Simulation summary

formula & symmetry & system & functional & remark & result & observed \\
\hline
BaAg$_{2}$F$_{8}$ & No. 97 & - & PBE0-1/3 & - & calculated widest gap near the Fermi level 5.503 eV; calculated gap between filled and empty levels 5.503 eV & - \\
La$_{4}$H$_{3}$F$_{9}$ & No. 8 & - & PET-MAD-S 1.6 (machine-learned potential) & - & formation energy -3.5 eV/atom & - \\
(010)-oriented cotunnite HfO$_{2}$ surface & - & 4.9 Å thick & DFT (PBEsol) & - & ionization potential 7.5 eV & - \\
SnZnSSe & - & free-standing 2D crystal & r2SCAN meta-GGA & doubtful & electron affinity 3.8 eV & - \\
(11$\bar{2}$0)-oriented Ti$_{4}$AuInC$_{2}$ surface & No. 187 & 6.1 Å thick & DFT (PBEsol) & - & surface energy 2.3 J/m2 & - \\
TbTaO4 & C2/c & (010) surface, 10.9 Å film & DFT (PBEsol) & - & largest spin moment on one atom 5.872 μB & - \\
NpI$_{3}$ & No. 176 & - & DFT-LDA & not the ground state & magnetic moment 1.0 μB/atom & - \\
Ge$_{7}$Si & No. 11 & V$_{Ge}$[0] (site 2 of 7), 64-atom supercell, Ge-rich conditions & PET-OMat-S (machine-learned potential) & - & formation energy 2.3 eV & - \\
ScZnIn$_{2}$ & - & thin (001)-oriented layer, ~7 Å thick ({0001} of the parent hexagonal lattice), outermost In replaced by Hg & optB88-vdW & - & calculated band gap 0.0 eV & - \\
PtSeTe & No. 11 & - & DFT (PBEsol) & - & volume 22 Å³/atom & - \\
Zr$_{2}$Ni$_{2}$In & No. 65 & - & r2SCAN meta-GGA & - & formation energy -0.5 eV/atom & - \\
thortveitite-type Y$_{2}$Si$_{2}$O$_{7}$ & - & Mo$_{Si}$, 1 of 6 replaced & HSE06 hybrid DFT & - & substitution energy 4.6 eV & - \\
lime (CaO) & - & Pd$_{Ca}$, 1 of 16 replaced & r2SCAN meta-GGA & - & calculated widest gap near the Fermi level 1.936 eV; calculated gap between filled and empty levels 1.431 eV & undoped CaO (Fm-3m): band gap = 6.9 eV (direct, from optical data) \\
L10 AuCu & - & Sn$_{Au}$, 1 of 16 replaced & BEEF-vdW & - & density of states within about 0.4 eV of the Fermi level 0.282 states/eV per atom & - \\
InSiTe$_{3}$ & - & free-standing 2D crystal & GLLB-SC & - & electron effective mass 0.35 m_e & - \\
TaAs & No. 109 & Cd$_{Ta}$, 1 of 18 replaced & HSE06 hybrid DFT & doubtful: it includes the strain energy of another functional's geometry & substitution energy 3.9 eV & - \\
CoSb$_{2}$O$_{3}$Br$_{2}$ & No. 2 & free-standing 2D crystal, 1L & HSE06 hybrid DFT & not the ground state & ionization potential 6.8 eV & - \\
CaMnIrGe$_{2}$ & No. 119 & Ni$_{Ir}$, x_Ni = 20% & DFT (PBEsol) & - & density of states within about 0.4 eV of the Fermi level 0.522 states/eV per atom; spin polarisation near the Fermi level -15.74 %; net spin moment of the cell 12.62 μB; largest spin moment on one atom 2.623 μB & - \\
Ti$_{6}$In$_{2}$Se & No. 225 & - & TM & - & volume 19 Å³/atom & - \\
anticotunnite Li$_{2}$S & - & V$_{Li}$[0] (4-fold site), periodic cell with 48 atoms & HSE06 hybrid DFT & - & calculated widest gap near the Fermi level 4.913 eV; calculated gap between filled and empty levels 0.000 eV & - \\
(110)-oriented NbNiAl$_{2}$ surface & No. 123 & 8.0 Å thick & r2SCAN+rVV10 & - & surface energy 2.1 J/m2 & - \\
(010)-oriented Y$_{2}$NiP surface & No. 38 & 11.6 Å thick & SevenNet-0 (machine-learned potential) & - & surface energy 1.1 J/m2 & - \\
CaTi$_{2}$Ir$_{3}$ & No. 123 & V$_{Ca}$[0], vs. pure elements, 54 atoms/cell & r2SCAN+SOC & doubtful: it includes the strain energy of another functional's geometry & formation energy 2.1 eV & - \\
UOS & No. 129 & Cl$_{S}$, 1 of 8 replaced & DFT (PBEsol) & - & net spin moment of the cell 16.34 μB; largest spin moment on one atom 1.655 μB & - \\
Cr$_{3}$Mn$_{4}$ & No. 139 & - & SevenNet-l3i5 (machine-learned potential) & - & shear modulus (Hill average) 74.59 GPa; Young's modulus (Hill average) 209.8 GPa; elastic constant C11 399.4 GPa; elastic constant C12 352.2 GPa; elastic constant C13 354.0 GPa; elastic constant C33 443.0 GPa & - \\
(001)-oriented Ca$_{3}$InN$_{3}$ surface & No. 63 & 7.5 Å thick & vdW-DF-C09 & doubtful: it includes the strain energy of another functional's geometry & surface energy 0.9 J/m2 & - \\
Mg$_{2}$RhAl$_{3}$ & No. 166 & - & DFT (PBEsol) & - & formation energy -0.4 eV/atom & - \\
BiSbSe$_{4}$ & No. 2 & - & MS-PBEl & doubtful: it includes the strain energy of another functional's geometry & formation energy -0.2 eV/atom & - \\
Hf$_{3}$Te$_{2}$ & No. 139 & Na$_{Hf}$ (13-fold site), 1 of 15 replaced & r2SCAN+D3(BJ) & - & substitution energy 1.4 eV & - \\
SbFeO$_{2}$F$_{2}$ & No. 15 & Ge$_{Sb}$, 1 of 6 replaced & DFT (PBEsol) & doubtful & net spin moment of the cell 0.023 μB; largest spin moment on one atom 3.838 μB & - \\
WRu$_{5}$Si$_{4}$ & No. 123 & Ru$_{W}$[0], periodic cell with 40 atoms & DFT (PBEsol) & - & density of states within about 0.4 eV of the Fermi level 0.285 states/eV per atom & - \\
Ag$_{2}$CdSiS$_{2}$Se$_{2}$ & No. 5 & As$_{Se}$, 1 of 8 replaced & r2SCAN+D3(BJ) & - & calculated widest gap near the Fermi level 0.834 eV; calculated gap between filled and empty levels 0.000 eV & - \\